DFT results

Crystal	Symmetry	System	Method	Remark	Result
α-cristobalite SiO2(101) with 4.9 single silanols per nm²	-	etch step (*O)3SiH + HF(g) → (*O)2SiHF + *OH (HF breaking the Si-O back bond), 1.63 nm² cell	transition-state theory on r2SCAN+rVV10	this method missed its lab check on barriers	log₁₀[r(1 Torr, 250 °C)/s⁻¹] for reaction from the gas phase (r per free site) -4.9; log₁₀[r(1 Torr, 600 °C)/s⁻¹] for reaction from the gas phase (r per free site) -1.9; common logarithm of the rate coefficient in s⁻¹ for crossing the barrier from the adsorbed state at 25 °C -11.5; common logarithm of the rate coefficient in s⁻¹ for crossing the barrier from the adsorbed state at 250 °C -1.3; common logarithm of the rate coefficient in s⁻¹ for crossing the barrier from the adsorbed state at 600 °C 4.1
rhodium monosilicide	Pnma	Si on Rh's site paired with one Rh vacancy	RPBE	the same calculation in r2SCAN missed its lab check on diffusion in compounds; a lower path may exist	migration energy along the c axis 2.55 eV; Ea of diffusion along [001], formation energy included, stoichiometric material at 300 °C 6.72 eV; migration barrier along the c axis relative to the lowest metastable state on the path 2.47 eV
R-type BN bilayer whose stacking order changes from Ab Bc to Ab Ca as one layer slides over the other	-	at -1% biaxial strain, sites lettered from the bottom, anions in capitals	optB86b-vdW	not checked against measurements	lattice constant set equal to that of the correspondingly strained monolayer 2.485 Å; change in the vacuum-to-vacuum electric potential difference, top minus bottom -265.3 mV; half the magnitude of the change in 2D out-of-plane polarization on switching 1.174 pC/m; C11 component of the monolayer's 2D stiffness tensor 308.2 N/m; C12 component of the monolayer's 2D stiffness tensor 76.3 N/m
amorphous mixed oxide of indium, gallium and zinc in the atomic proportions 1:1:4	-	In atom (neighbours O at 2.09, 2.11, 2.11, 2.16 and 2.22 Å; nearest metal Zn at 2.96 Å; 4.81 Å from the defect) at an O vacancy holding one H (charge 0; as H on metal; the missing O was bonded to 1 Ga and 2 Zn; nearest metals Ga at 1.8 Å, Zn at 1.9 Å, Zn at 2.1 Å, Zn at 3.2 Å and Zn at 3.2 Å)	LAK on r2SCAN geometries	a learned potential made the glass; this form is never the stable one in HSE06	atomic s spin population ρs in the PAW sphere 0.002 electrons; p-orbital spin population in the atom's PAW sphere 0.002 electrons; d-orbital spin population in the atom's PAW sphere 0.001 electrons
gaseous RuMeF2	-	name: difluoro(methyl)ruthenium	ωB97M-V//ωB97X-D3(BJ)	a ground state's spin is unsure	change in cation energy upon geometry optimization from the neutral structure -0.11 eV
a-InGaZnO4 surface, OH coverage 6.9 nm⁻²	-	reaction O-H* + O-SiH2(NHtBu)* → (O)2SiH2* + tBuNH2 (later ligand exchange; following O-H* + SiH2(NHtBu)2 → O-SiH2(NHtBu)* + tBuNH2; the grafted Si is bonded to one O of the surface), 1.16 nm² cell	r2SCAN+rVV10	not checked against measurements; may be largely strain; one patch of a glass that a learned potential made; other bonds change too	ΔE_rxn (separated products) 1.30 eV; E_des of the gaseous product 0.72 eV
LiRhGa2	Fm-3m	-	GGA-PBEsol	not checked against measurements	ρλ at constant λ 7.98 ×10⁻¹⁶ Ω m²
c-diindium trioxide	-	C_O–V_O complex, charge +1, spin 1/2, about C1 symmetry, nucleus: O with 4 In at 2.12 to 2.26 Å, 2.92 Å from the atom with the most spin	r2SCAN on HSE06 geometries	this charge is never the stable one	¹⁷O nuclear quadrupole coupling e²Qq/h 1.78 MHz; net unpaired spin inside the atomic Voronoi polyhedron 0.051 electrons
the reaction CH3C(CH)O* + O* → CH3C(C)O* + OH* on Rh(111)	-	-	harmonic transition-state theory on RPBE//rev-vdW-DF2	-	log10 of the site-normalized forward rate constant in s⁻¹ at unit coverages, 200 °C -2.9; log10 of the site-normalized forward rate constant in s⁻¹ at unit coverages, 300 °C -0.1; log10 of the site-normalized forward rate constant in s⁻¹ at unit coverages, 400 °C 1.8; log10 of the reverse rate constant in s⁻¹ at 300 °C, per site at unit coverages 3.5
perovskite BaTiO3	-	(001) film at +3% biaxial strain, space group Amm2, pseudocubic axes a ≤ b	GGA-PBEsol	not checked against measurements	lattice constant a 4.110 Å; b 4.110 Å; unit cell parameter c 3.885 Å; unit-cell volume per formula unit (V/Z) 65.62 Å^3; mean octahedron–anion–octahedron bond angle 169.8 degrees
3C-SiC	F-43m	P migration by the interstitial mechanism, path: the lowest for long-range travel, charge +1	HSE	a change of spin could lower the barrier; not checked against measurements	migration energy 2.34 eV
Cl-passivated Si(001)-(2×1)	-	neutral Bi atom on Si's site, 2.36 nm² cell	r2SCAN+rVV10	this method missed its lab check	energy of the atom in the sixth layer relative to the ninth layer 0.01 eV; segregation energy from the ninth atomic layer to the top atomic layer, with that site's Cl gone to the gas as ½ Cl2 (negative if favourable) -0.10 eV
Al(C2H5)Cl2 adsorbed on Al-terminated θ-CuAl2(001)	-	-	r2SCAN+rVV10//rev-vdW-DF2	the same calculation in rev-vdW-DF2 missed its lab check	surface binding energy of the adsorbate, Eb (negative if bound) -1.80 eV; E_f (vs. Al(s), CH4(g), HCl(g), H2(g)) -2.47 eV
C on Se's site in free-standing monolayer WSSe (Janus 2H)	-	-	r2SCAN+rVV10 with spin–orbit coupling	such values missed their lab check	(0/−) defect level above the top of the valence band 0.94 eV; (0/−) defect level below the bottom of the conduction band 0.64 eV; absolute (0/-1) transition level (vacuum level = 0) -4.48 eV; (−/2−) defect level above the top of the valence band 2.20 eV; (−/2−) defect level below the bottom of the conduction band -0.62 eV; absolute (-1/-2) transition level (vacuum level = 0) -3.23 eV
Os	P63/mmc	free-standing 1.9 nm thick (10-10) film, 16 atomic layers, both faces Os-terminated and cut 0.79 Å above the next layer	r²SCAN	magnetic here, unlike the bulk, perhaps spuriously; functionals differ widely on its moments	maximum atomic magnetic moment 0.36 Bohr magnetons; algebraically smallest magnetic moment on any atom (largest moment defined as positive) -0.06 Bohr magnetons; summed site magnetic moments Σm_i per 16-atom cell 0.66 Bohr magnetons
gas-phase dissociative electron attachment e⁻ + Se(OH)(OiPr) → Se(OH)⁻ + OiPr	-	-	r2SCAN-D4//ωB97X-D3(BJ)	not checked against measurements	thermochemical threshold at 0 K 0.68 eV
HF-induced Si–Si bond breaking in the water-solvated silicon model cluster SiH3-SiH3	-	3 further explicit waters, etchant at 1 mol/L, an alternative to the lowest path found, direct path with no adduct	PBE0-D3(BJ)/SMD//B3LYP-D4	this method missed its lab check	maximum Gibbs energy rise from the reactants or any minimum to a later transition state at 25 °C 113.4 kJ mol⁻¹
surface reaction SiCl3CH3_ads → CH3_ads + SiCl3_ads over Cu(111)	-	-	RPBE//rev-vdW-DF2	a lower path, on which other bonds change too, may exist; only an estimate, as no saddle converged; further bonds break past the saddle; the reactant is unbound in this method, so this means little	barrier height from the adsorbed reactant to the transition state 2.41 eV
C(CH2CH3)CH2CH2CH2CH2CH ring adsorbed on Mo(321)	-	-	rev-vdW-DF2	-	shortest C–Mo bond length between adsorbate and surface 2.19 Å; shortest H–Mo bond length between adsorbate and surface 2.02 Å; maximum C-C bond length within the adsorbate 1.53 Å; C-H bond length of the adsorbed species 1.17 Å
Pca2_1 Hf0.5Zr0.5O2 (111) slab in vacuum (2 cation layers)	-	polar axis c, Hf and Zr in alternate planes, with 4 × (O replaced by 2 F) on each face per 45 Å² cell	PBEsol on r2SCAN+rVV10 geometries	not checked against measurements	energy of the parent bulk crystal relative to the bulk monoclinic (P21/c) phase 55.2 meV per cation
(11-20) 180° domain boundary of R3c LiTaO3	-	the Y wall, at +1% biaxial strain across the polar axis	HSE06 on r2SCAN+rVV10 geometries	not checked against measurements	calculated band gap (of a single domain, on the supercell's k-mesh) 5.41 eV; calculated band gap (with the walls, on the supercell's k-mesh) 5.08 eV; VBM shift relative to a single domain 0.06 eV; conduction band edge relative to a single domain's -0.28 eV
tetraboron carbide	Cm	O_i center	DD-RSH-CAM	-	shortest O–B separation, defect charge 0 1.37 Å; shortest O–B separation, defect charge -2 1.39 Å
the aqueous cleavage of the Si-C bond of Si(CH3)2(OH)-CH3 (a cluster model of a low-k organosilicate) by water	-	3 further explicit waters, in pure water, dissociative path	r2SCAN-D4/SMD//B3LYP-D4	this method missed its lab check	Gibbs free energy of the reactant complex relative to the separated reactants at 25 °C 12.5 kJ mol⁻¹; Gibbs energy of the first transition state relative to the separated reactants (Si-C breaks and 3 H transfers, 25 °C) 178.4 kJ/mol; ΔG(intermediate) vs. separated reactants (bond broken, site left vacant, 25 °C) 108.0 kJ mol⁻¹; Gibbs free energy of the product complex relative to the separated reactants at 25 °C -89.2 kJ mol⁻¹
polar Pca2₁ Hf0.5Zr0.5O2 with cation-site Gd and anion-site F fractions of 6.25% and 3.12% respectively	-	stress-free, one quasi-random Hf15Zr15Gd2O62F2 cell, uniform polarization reversal through the tetragonal structure	r2SCAN+rVV10	this method missed its lab check; real films switch at far lower fields	forward-switching intrinsic Ec, from the steepest gradient of the energy–polarization path 12.6 MV/cm; ideal coercive field from the steepest point of the switching energy profile, backward 11.8 MV/cm